Calculations on MoWCoNi2Si4 (C2, no. 5) with r2SCAN yield a shortest Co–neighbor distance in the first coordination shell of 2.282 Å and a longest Co–neighbour distance in the first coordination sphere of 2.540 Å.
With PBEsol, we obtain for Co2Pd2Ni3 (Cm, no. 8) a shortest Co–neighbor distance in the first coordination shell of 2.494 Å and a longest Co–neighbour distance in the first coordination sphere of 2.635 Å.
With r2SCAN, we obtain for CoNi2Se4 (C2/m) a shortest Co–neighbor distance in the first coordination shell of 2.410 Å and a longest Co–neighbour distance in the first coordination sphere of 2.765 Å.
Calculations on Fe2Co2Cu5Au3 (Cm) with PBEsol yield a shortest Co–neighbor distance in the first coordination shell of 2.335 Å and a longest Co–neighbour distance in the first coordination sphere of 2.871 Å.
With PBEsol, we obtain for Ca2CoNi3 (C2/m, no. 12) a shortest Co–neighbor distance in the first coordination shell of 2.472 Å and a longest Co–neighbour distance in the first coordination sphere of 2.484 Å.
With r2SCAN, we obtain for CoNiCu4Al4 (Cm, no. 8) a shortest Co–neighbor distance in the first coordination shell of 2.408 Å and a longest Co–neighbour distance in the first coordination sphere of 2.721 Å.
With r2SCAN, we obtain for CoIrGe2 (P2_1, no. 4) a shortest Co–neighbor distance in the first coordination shell of 2.309 Å and a longest Co–neighbour distance in the first coordination sphere of 2.971 Å.
With PBEsol, we obtain for La4CoAg2 (C2/m, no. 12) a shortest Co–neighbor distance in the first coordination shell of 2.551 Å and a longest Co–neighbour distance in the first coordination sphere of 2.551 Å.